DFT results

According to LAK on r2SCAN geometries, an In atom (bonded to 4 O and 1 H; to 5 O without the defect; 1.96 Å from the defect) at an O vacancy holding one H (charge +1; as H on metal; the missing O was bonded to 1 In, 1 Ga and 1 Zn; nearest metals Ga at 2.0 Å, In at 2.1 Å, Zn at 2.7 Å, In at 3.1 Å and Ga at 3.4 Å) in InGaZnO₄ (amorphous, quench rate = 270 K/ps) (remark: such values missed their lab check, which had only other elements; a learned potential made the glass; the sign means little, as η is near 1) has a C_Q(¹¹⁵In) of 105 MHz.

At the r2SCAN+rVV10 level, SiH₃(NiPr₂) adsorbed on the hydroxylated α-Al₂O₃ (0001) surface (15.3 bridging OH nm⁻²) (molecularly adsorbed at 0.73 per nm²) shows a surface preparation energy (distortion to the adsorption geometry) of 0.01 eV, an adsorbate distortion energy of 0.01 eV, an adsorbate-surface interaction energy relative to the deformed fragments of -0.70 eV and a dispersion component of the adsorption energy from the nonlocal correlation functional of -0.43 eV.

At the r2SCAN+rVV10 level, a 180°-twisted (antiparallel) PtS₂ bilayer whose stacking slides from AbC AcB to AbC BaC (ε_biaxial = +4%, registry given bottom first, anions in caps) (remark: not checked against measurements) shows a shear domain-wall energy per unit length in the FK model of 1.014 eV/nm, a Frenkel-Kontorova tensile soliton energy of 1.571 eV/nm and a tensile domain wall thickness in the FK model of 5.00 nm.

At the r2SCAN+rVV10 level, Pca2₁ HfO₂ with Y on 6.25% and Ta on 6.25% of the cation sites (fully relaxed at zero stress, one Hf₂₈Y₂Ta₂O₆₄ special quasirandom structure, uniform switching path that exchanges the polar and spacer layers) shows a mean anion displacement between the two polarization states, relative to the cations of 0.571 Å and an effective anion charge averaged over the switching path of -1.95 e.

According to DFT-PBEsol, a 5-atom molybdenum cluster supported on monolayer HfS₂ in the 1T phase (no chemical reaction with the support) (remark: the same calculation in r2SCAN+rVV10 missed its lab check; rests on an intact structure that is metastable against reacting with the surface; the flat form isn't level) has an energy of the heaped or upright form less the flat-lying form of 0.14 eV.

According to DFT-HSE06, V_{O}–V_{Ge} in tetragonal GeO₂ (charge -1, spin 1/2, about Cs symmetry, nucleus: O with 2 Ge at 1.78 Å, 2.78 Å from the atom with the most spin, mean of 2 alike) (remark: the sign means little, as η is near 1) has a ¹⁷O CQ of -6.79 MHz and an electric field gradient asymmetry parameter of 0.94.

At the r2SCAN + T-matrix and Boltzmann transport level, Fe_{B} in BN (space group F-43m) (1E20 defects/cc, defect charge +1, free-carrier scattering off) (remark: this method missed its lab check on dopants that give free carriers; the defect's scattering is probably a little low) shows a reduction in lattice thermal conductivity at room temperature of 55 % and an additional thermal resistivity at room temperature of 1.5 m K/kW.

According to r2SCAN+rVV10, anatase TiO2 with 1 Al for Ti and 1 Sb for Ti in 16 formula units (lowest arrangement found, stress-free, space group Pmm2, the ideal anatase cell's axes a ≤ b) (remark: not checked against measurements) has a lattice parameter a of 3.773 Å, a unit cell parameter b of 3.775 Å, a unit-cell edge length c of 9.557 Å and a volume per formula unit of 34.03 Å³.